Calculated properties

With DFT (PBE), we obtain for a neutral Al vacancy (14-fold site) in IrCo2Ni3Al6 (space group I4/mmm) (24-atom cell, from the pure elements) a formation energy of 2.55 eV.
With DFT (PBE), we obtain for a neutral Se vacancy (next to 3 W) in NbWSe2S2 (space group P3m1) (24-atom cell, from the pure elements) (remark: doubtful: it includes the strain energy of another functional's geometry) a formation energy of 2.86 eV.
Calculations on a neutral Mo vacancy in 2H-MoS2 (space group P63/mmc) (24-atom cell, Mo-rich) with DFT-LDA (remark: doubtful: it includes the strain energy of another functional's geometry) yield a formation energy of 7.14 eV.
With revPBE, we obtain for a neutral N vacancy (next to 3 In and 3 Sc) in ScInAlN3 (space group P3m1) (24-atom cell, from the pure elements) (remark: doubtful: it includes the strain energy of another functional's geometry) a formation energy of 2.26 eV.
With DFT (PBEsol), we obtain for the point defect V(O)^0 (site 1 of 2) in scandium indium aluminum oxide (Sc2InAlO6) (space group R3) (supercell size: 40 atoms, reference: pure elements) a formation energy of 5.61 eV.
Calculations on a neutral H interstitial in Zn3Al2SnO8 (space group Cm) (28-atom cell, from the pure elements) with DFT-LDA (remark: doubtful: it includes the strain energy of another functional's geometry) yield a formation energy of 1.07 eV.
With DFT (r2SCAN), we obtain for a neutral Zr vacancy (next to 6 N) in Zr5CN4 (space group C2/m) (30-atom cell, from the pure elements) a formation energy of 2.94 eV.
With DFT (r2SCAN), we obtain for a neutral Al vacancy in Rh2CoNiAl4 (space group P4/mmm) (32-atom cell, from the pure elements) (remark: doubtful: it includes the strain energy of another functional's geometry) a formation energy of 2.70 eV.
With DFT (r2SCAN), we obtain for the point defect V(F)^0 in rubidium sodium fluoride (RbNaF2) (space group R-3m) (supercell size: 28 atoms, reference: pure elements) a formation energy of 6.67 eV.
Calculations on the point defect V(O)^0 (next to 6 Mg) in magnesium zinc oxide (Mg3ZnO4) (space group Pm-3m) (supercell size: 32 atoms, reference: pure elements) with DFT (PBEsol) yield a formation energy of 6.87 eV.
With DFT (PBE), we obtain for the point defect V(N)^0 (site 6 of 6) in indium gallium nitride (In5GaN6) (space group P3m1) (supercell size: 36 atoms, reference: pure elements) a formation energy of 1.25 eV.
With DFT-LDA, we obtain for a neutral H interstitial in ZnGa2S2Se2 (space group Cmm2) (28-atom cell, from the pure elements) a formation energy of 1.40 eV.
Calculations on the point defect V(As)^0 in In3AsSb2 (space group I-4m2) (supercell size: 30 atoms, reference: pure elements) with DFT (PBEsol) yield a formation energy of 2.38 eV.
Calculations on the point defect Te(Hf)^0 in a sheet of ZrHf2S4Te2 (supercell size: 36 atoms, reference: pure elements) with DFT (r2SCAN) yield a formation energy of 5.02 eV.
Calculations on a neutral S vacancy (site 1 of 3) in Zn2SSe (space group P3m1) (36-atom cell, from the pure elements) with DFT (PBE) yield a formation energy of 3.50 eV.
With DFT (PBE), we obtain for the point defect V(Li)^0 (next to 3 Fe, 4 Li, 1 Mo and 5 P) in lithium molybdenum iron phosphide (Li4MoFe3P4) (space group Amm2) (supercell size: 24 atoms, reference: pure elements) a formation energy of 1.48 eV.
Calculations on a neutral In vacancy (site 1 of 3) in In3GaP4 (space group Cm) (32-atom cell, from the pure elements) with MACE-MPA-0+D3(BJ) (machine-learned potential) yield a formation energy of 2.82 eV.
With PBE+D3(BJ), we obtain for a neutral Li interstitial in SnSi5C6 (space group P3m1) (48-atom cell, from the pure elements) (remark: doubtful: it includes the strain energy of another functional's geometry) a formation energy of 2.59 eV.
Calculations on the point defect Ge(i)^0 in GeSi7 (space group R3) (silicon-rich, 32 atoms/cell) with PET-MAD-S 1.6 (machine-learned potential) yield a formation energy of 1.67 eV.
With DFT (PBE), we obtain for a neutral Li interstitial in Sn2Ge7Si (space group Cm) (30-atom cell, from the pure elements) (remark: doubtful) a formation energy of -0.14 eV.
Calculations on a neutral S vacancy in a sheet of GaS (36-atom cell, S-rich) with PET-OMat-S (machine-learned potential) yield a formation energy of 2.66 eV.
With DFT (PBE), we obtain for the point defect V(Al)^0 in zinc-blende AlAs (space group F-43m) (aluminum-rich, 32 atoms/cell) a formation energy of 4.08 eV.
Calculations on the point defect Nb(Sn)^0 in Nb2CSn MAX phase (supercell size: 32 atoms, reference: pure elements) with PET-OMat-S (machine-learned potential) yield a formation energy of 0.83 eV.
Calculations on a neutral Ag-on-Ta antisite (next to 6 Cu and 6 Ta) in Ta2AgCu3 (space group P3m1) (24-atom cell, from the pure elements) with MACE-MPA-0 (machine-learned potential) yield a formation energy of 0.28 eV.